DFT results

trigonal TlCr(SeO4)2 [P-3] was studied in DFT (r2SCAN), where its nearest neighbours (Se–O) equals 1.62 Å, its nearest neighbours (Cr–O) equals 1.97 Å and its nearest neighbours (Tl–O) equals 3.00 Å.
Within DFT (r2SCAN), TiPdAgAl [F-43m] is found to have a plasma frequency of 3.37 eV, a rms Fermi velocity of 3.77 ×10⁵ m/s and a resistivity times mean free path of 16.8 ×10⁻¹⁶ Ω m².